Calculated properties

At the HSE06 on r²SCAN geometries level, an O atom (bonded to 2 In and 2 Ga at 1.91 to 2.33 Å) in amorphous oxide with a metal composition of In:Ga:Zn = 1:2:1 (melt-quench model no. 1, without defects) (remark: such values missed their lab check; a learned potential made the glass) shows a ¹⁷O QCC (C_Q) of -1.56 MHz.
At the PBE0-D3(BJ)//ωB97X-D3(BJ) level, the dissociative attachment process e + InH2(NiPr2) → H + InH(NiPr2)⁻ in the gas phase (remark: not checked against measurements) shows a thermodynamic energy threshold E_thr at 0 K of 1.29 eV.
At the r²SCAN+rVV10 level, the etch step *W + *F → WF(g) (the W is an adatom, and takes F from the terrace) on W(110) with 0.9×10¹⁴ F/cm² on its terrace (periodic surface cell, 1.13 nm² in area) (remark: not checked against measurements; a structure isn't fully relaxed; the open-shell product is less sure) shows an E_des(product) of 6.47 eV.
At the rev-vdW-DF2 level, an adlayer of NH on Co/Si-terminated CoSi2(110) (1.21 nm² cell) (remark: the surface itself rearranges) shows a work function of the adsorbate-covered surface at 8.2 per nm² of 3.25 eV, a mean atoms-in-molecules (Bader) net charge per adsorbate at 8.2 per square nanometre of -1.48 e, a work function of the adsorbate-covered surface at 9.1 per nm² of 3.36 eV, a mean atoms-in-molecules (Bader) net charge per adsorbate at 9.1 per square nanometre of -1.46 e, a work function of the adsorbate-covered surface at 9.9 per nm² of 3.21 eV and a mean atoms-in-molecules (Bader) net charge per adsorbate at 9.9 per square nanometre of -1.46 e.
At the PBEsol (partly with r²SCAN force constants) + T-matrix and Boltzmann transport level, a Si(Ga) center in GaAs (charge state +1, free-carrier scattering neglected) (remark: the same calculation in r2SCAN missed its lab check on dopants that give free carriers; the defect's scattering is probably a little low) shows a phononic thermal conductivity at 300 K with 1 × 10¹⁷ defects per cubic centimeter of 35.9 W/(m·K), a 300 K lattice thermal conductivity at a defect density of 1E18 cm-3 of 35.9 W/(m·K), a κ_ph (T = 300 K, n_def = 1 × 10¹⁹ cm⁻³) of 35.2 W/(m·K), a lattice thermal conductivity at 300 K for a defect concentration of 1 × 10²⁰ cm⁻³ of 30.5 W/(m·K) and a phonon thermal conductivity at 300 K and a defect density of 1 × 10²¹ cm⁻³ of 18.6 W/(m·K).
At the r²SCAN+rVV10 level, Lu-doped wurtzite AlN with Lu on 8.33% of cation sites ((0001)-oriented film at +3% biaxial strain, single Al44Lu4N48 special quasirandom structure) shows an effective coordination number (ECN) of Al of 4.0, an average first-shell bond length of Al of 1.923 Å, an effective coordination number (ECN) of Lu of 4.2, an average first-shell bond length of Lu of 2.177 Å, an effective coordination number (ECN) of N of 3.9 and an average first-shell bond length of N of 1.932 Å.
According to transition-state theory on rev-vdW-DF2//r²SCAN+rVV10, the reaction Ru(tmm)(CO)3 → C7H5O3Ru* + H* (by C-H scission; Ru(tmm)(CO)3 = tricarbonyl(trimethylenemethane)ruthenium) at a full inhibitor layer of pentanenitrile (bound by BuCN → C5H8N* + ½ H2; 2.5 per nm²) on bare ruthenium(0001) (in-plane cell area 1.57 nm², pressure of the gas 10 Pa) (remark: not checked against measurements; assumes that the H is carried off; with estimated vibrations) has a common logarithm of the net per-site reaction rate in s⁻¹ at 150 °C, competition from other reactions ignored of -7.6, a common logarithm of the net per-site reaction rate in s⁻¹ at 250 °C, competition from other reactions ignored of -6.4 and a common logarithm of the net per-site reaction rate in s⁻¹ at 350 °C, competition from other reactions ignored of -5.6.
According to r²SCAN, an O atom (bonded to 1 In, 1 Ga and 1 Zn; 3.17 Å from the defect) at an O vacancy holding one H (charge -1; as H on metal; the missing O was bonded to 3 In; nearest metals In at 1.9 Å, In at 1.9 Å, In at 2.0 Å, Zn at 2.9 Å and Ga at 3.5 Å) in amorphous InGaZnO4 generated with a cooling rate of 3 K/ps (remark: not checked against measurements; a learned potential made the glass; metals trap two of the electrons, and in HSE06 such forms are almost never as stable as charge +1; includes a lasting rearrangement of the glass; without the cell's charged background, about 0.2 eV higher per unit of positive charge; with the core hole its sign may differ) has an initial-state O 1s core-level binding energy shift relative to the O average in the defect-free film of -0.36 eV and an O 1s BE shift (initial state only, same atom, defective minus pristine) of -0.07 eV.
According to PBEsol on r²SCAN+rVV10 geometries, a wurtzite Al0.67Sc0.33N(0001) capacitor with short-circuited Ta(111) electrodes (8 cation planes thick, ordered alloy with zigzag chains of the rarer cation, bcc Ta strained to fit the film, single domain) (remark: the same calculation in HSE06 missed its lab check; the electrode is strained by up to 5.3%; an electrode reconstructed; an interface reacted) has an electron injection barrier at the electrode from which the polarization points away of 0.83 eV, an electron barrier Φ_e at the interface with positive bound polarization charge of 0.39 eV, a hole barrier Φ_h at the interface with negative bound polarization charge of 1.82 eV and a Φ_p (P pointing toward the interface) of 2.26 eV.
According to LAK ΔSCF on r²SCAN geometries, an O atom (bonded to 1 Mg at 1.96 Å and 2 Hf at 1.96 to 2.06 Å; bonded to the added Mg; 4.2 Å into the monoclinic HfO2(010) from the electrode's outer plane) at Mg on Hf's site (3.2 Å into the monoclinic HfO2(010) from the electrode's outer plane) in a stack of O-enriched TiN(001)/monoclinic HfO2(010)/TiN(001) heterostructure (O excess of 3.7 nm⁻²) (remark: atoms' shifts narrowly missed their lab check; one small model of the interface) has a ΔBE (O 1s, same atom, with defect minus without) of -0.48 eV.
According to transition-state theory on optB88-vdW//r²SCAN+rVV10, the reaction [C2H3O2]* + Mo(cht)(CO)3 → [C2H3O2]Mo(cht)(CO)2* + CO (Mo(cht)(CO)3 = tricarbonyl(cycloheptatriene)molybdenum) at a full inhibitor layer of acetic acid (bound by AcOH + NH2* → C2H3O2* + NH3; 4.3 per nm²) on amorphous Si3N4 with surface densities of 4.3 NH2 and 4.3 NH per nm² (in-plane cell area 1.16 nm², pressure of the gas 10 Pa) (remark: not checked against measurements; its edge-sharing tetrahedra may be unusually reactive; one patch of a glass that a learned potential made; the slab has a lower form; with estimated vibrations) has an Arrhenius activation energy for desorption of the gaseous product at 250 °C of 0.21 eV and a decadic logarithm of the rate constant for release of the gaseous product from the surface in s⁻¹ at 250 °C of 12.6.
According to HSE06 ΔSCF on r²SCAN geometries, a vacancy of In next to a vacancy of P in zinc-blende InP (F-43m) (charge 0, atom: P with 3 In at 2.52 to 2.54 Å, 2.2 Å from the defect) (remark: such values missed their lab check, which had only other elements; one k-point can split like atoms by about 0.3 eV) has a change in phosphorus 2p binding energy from its perfect-crystal value of -0.65 eV.
At the r²SCAN-D4//PBE0-D3(BJ) level, the gas-phase reaction La(nPr)3 → La(nPr)2 + nPr (remark: not checked against measurements) shows a bond dissociation enthalpy, ΔH_298 of 251.8 kJ/mol.
At the ωB97M-V//r²SCAN+rVV10 with a CCSD(T) cluster correction level, the reaction SiH4(g) + H* → SiH3* + H2(g) (exchange with a surface group; the molecule's Si atom gives one of its own H atoms to the leaving group, and takes the surface's) at a surface Si atom on unrelaxed (coherent) Si0.5Ge0.5(001)-(2×1) layer with the in-plane lattice of Si, −2.0% strain, H-terminated surface (slab model with a 2.36 nm² lateral cell) (remark: not checked against measurements; one random arrangement of the alloy) shows a barrier height referenced to the adsorbed state of 2.61 eV, an energy of the transition state above the separated reactants of 2.35 eV, a reverse barrier from the adsorbed products of 2.54 eV and an E_a,overall incl. desorption (largest energy increase from any state to a later one) of 2.61 eV.
According to vdW-DF2, 1,3-butadiene adsorbed on bare Cu(111) (coverage 1.14 per nm², intact) (remark: the same calculation in r2SCAN+rVV10 missed its lab check) has an energy of adsorption, negative when adsorption is favorable of -0.38 eV.
According to r²SCAN with HSE06 band edges, a Si(F) center in rhombohedral AlF3 (remark: an unsure finite-size correction; such peaks were too low in GaN) has an E_em (radiative e⁻ capture, initial charge +2) of 3.62 eV.